Calculated properties

With MS1, we obtain for rutile titanium dioxide a calculated E_g^dir of 2.279 eV. When it is measured, the smallest direct gap is 3.2 eV (rutile).
With HSE06+D3, we obtain for monoclinic GaAlS2 (space group Cm) (cell parameters taken from AlGaSe2) a calculated E_g^dir of 2.380 eV and a hole effective mass (harmonic mean over directions) of 0.905 m₀.
With B3LYP, we obtain for Sr2Li2STeF2 (space group P4mm) a calculated E_g^dir of 3.862 eV and a 50th-percentile optical transition energy of 7.691 eV.
With HSE06+D3(BJ), we obtain for triclinic C16H10CdN4O2 (space group P-1) a calculated E_g^dir of 3.485 eV and a hole effective mass (harmonic mean over directions) of 2.366 m₀.